First-principles data

CaSnCl4 in C2/m, +3.6% biaxial strain in the (100) plane; rev-vdW-DF2; strain energy per atom 9.769 meV per atom; mean biaxial stress (tension positive) 1.599 GPa
CrCu$_2$ZnN in P4/mmm, No. 123, -3% equibiaxial strain in (001); DFT-LDA; strain energy per atom 22.95 meV per atom; mean biaxial stress (tension positive) -12.05 GPa
Pb$_3$MgS$_4$ in P4/mmm, No. 123, +2% equibiaxial strain in (001); MACE-MPA-0 (machine-learned potential); strain energy per atom 6.914 meV per atom; mean biaxial stress (tension positive) 2.076 GPa
Cr3Si-type Mo$_3$Pt, (001) biaxial strain, ε$_∥$ = +2%, ε$_⊥$ = 0; MEAM (force field); strain energy per atom 24.71 meV per atom; mean biaxial stress (tension positive) 12.24 GPa
InSe (indium monoselenide), freestanding sheet, uniaxial ε = -0.8% along the shortest lattice translation; PET-OMAD-S+D3(BJ) (machine-learned potential); strain energy per atom 0.352 meV per atom; 2D uniaxial stress σ (positive in tension) -0.401 N/m
Ag3CuSe2 in R32, -1.5% biaxial strain in the (11-20) plane; PET-OMAD-S (machine-learned potential); strain energy per atom 2.837 meV per atom; mean biaxial stress (tension positive) -1.552 GPa
ordered HgSe$_{0.75}$Te$_{0.25}$ in R3m, No. 160, +2% equibiaxial strain in (0001); OFR2; strain energy per atom 5.689 meV per atom; mean biaxial stress (tension positive) 1.497 GPa
ordered Ba$_3$Mo$_{0.5}$W$_{0.5}$O$_6$ in R$\bar{3}$, No. 148, (10$\bar{1}$0) biaxial strain, ε$_∥$ = +2%, ε$_⊥$ = 0; DFT (r2SCAN) (remark: doubtful: two programs disagree under PBEsol); strain energy per atom 7.741 meV per atom
CoPtNi$_2$Si$_4$ in Pm, No. 6, ε_[100] = -1%, uniaxial; PET-OMat-S (machine-learned potential); strain energy per atom 0.620 meV per atom; stress along the uniaxial loading direction (positive for tension) -1.605 GPa
Ga3Al2P4Sb in R3m, -2.25% biaxial strain in the (11-20) plane, other dimensions held; DFT (r2SCAN); strain energy per atom 14.59 meV per atom; mean biaxial stress (tension positive) -4.856 GPa
GaAl4As4Sb in Imm2, -1.5% biaxial strain in the (001) plane; DFT (PBEsol); strain energy per atom 3.618 meV per atom; mean biaxial stress (tension positive) -1.607 GPa
Zr$_6$FeGaSn in P$\bar{6}$, No. 174, -3% equibiaxial strain in (0001); PET-OMAD-S (machine-learned potential); strain energy per atom 10.16 meV per atom; mean biaxial stress (tension positive) -2.096 GPa
Ni$_3$In$_4$Sn in P4mm, No. 99, +2.25% strain along [110], no Poisson relaxation; SevenNet-0 (machine-learned potential); strain energy per atom 2.670 meV per atom; stress along the uniaxial loading direction (positive for tension) 1.942 GPa
anatase (titanium dioxide), shear strain of +3.38% between the [001] and [100] directions; Buckingham (force field); strain energy per atom 1.036 meV per atom; τ$_{shear}$ 0.881 GPa
karrooite (magnesium dititanate), (010) biaxial strain, ε$_∥$ = +1.6%, ε$_⊥$ = 0; rigid-ion Morse (force field); strain energy per atom 7.519 meV per atom; mean biaxial stress (tension positive) 6.227 GPa
TaAs$_2$ (tantalum diarsenide) in C2/m, No. 12, shear strain of +0.75% between the [010] and [001] directions; DFT-LDA; strain energy per atom 0.353 meV per atom; τ$_{shear}$ 0.860 GPa
Cr3Si-type Mo$_3$Al, +2.25% equibiaxial strain in (111); EAM (force field); strain energy per atom 17.30 meV per atom; mean biaxial stress (tension positive) 7.456 GPa
CsCuF$_6$ in R$\bar{3}$, No. 148, +1% equibiaxial strain in (10$\bar{1}$0); PET-OMAD-S (machine-learned potential); strain energy per atom 0.308 meV per atom; mean biaxial stress (tension positive) 0.291 GPa
ordered Ba$_{0.8}$Ca$_{0.2}$Te in R$\bar{3}$m, No. 166, +3% equibiaxial strain in (0001); PET-OMat-S (machine-learned potential); strain energy per atom 10.30 meV per atom; mean biaxial stress (tension positive) 1.272 GPa
C$_3$H$_6$N$_8$ in P$\bar{1}$, No. 2, -1% equibiaxial strain in (001); rVV10; strain energy per atom 0.275 meV per atom; mean biaxial stress (tension positive) -0.534 GPa
Ba$_3$As$_2$Sb in P$\bar{6}$2m, No. 189, -2.4% equibiaxial strain in (10$\bar{1}$0); PET-OMat-S (machine-learned potential); strain energy per atom 5.926 meV per atom; mean biaxial stress (tension positive) -1.081 GPa
BaCu$_2$O$_2$ in I4$_1$/amd, No. 141, ε_[001] = +1%, uniaxial; SevenNet-l3i5 (machine-learned potential); strain energy per atom 0.473 meV per atom; stress along the uniaxial loading direction (positive for tension) 0.925 GPa
ordered Si$_{0.3}$Ge$_{0.7}$ in I$\bar{4}$m2, No. 119, ε_[100] = +2.4%, uniaxial; Tersoff (force field); strain energy per atom 5.557 meV per atom; stress along the uniaxial loading direction (positive for tension) 3.413 GPa
α-PbO2-type tin dioxide in Pbcn, No. 60, +2.4% strain along [001], no Poisson relaxation; rigid-ion Morse (force field); strain energy per atom 7.650 meV per atom; stress along the uniaxial loading direction (positive for tension) 8.464 GPa